First-principles data

Calculations on the (N_Ge–Al_Ge) defect complex in Ge (germanium) (trigonal C_3v center with net charge 0, cell parameters taken from experiment) with HSE06 hybrid DFT yield a bond length N-Al (at the defect, 64-site cell, one k-point) of 2.019 Å.